First-principles data

r²SCAN+rVV10 gives F-covered GaAs(110) at a coverage of 4.4 F atoms/nm², starting from the clean surface (1.35 nm² cell) (remark: a rebuilt layer, which a real surface needn't reach; from a provisional projection) a mean ICOHP of the intact Ga–As back bonds before modification, for surface Ga bonded to 2 F of the added atoms of -5.43 eV and a back-bond strength as mean ICOHP after modification, intact Ga–As bonds of surface Ga bonded to 2 added F of -5.39 eV.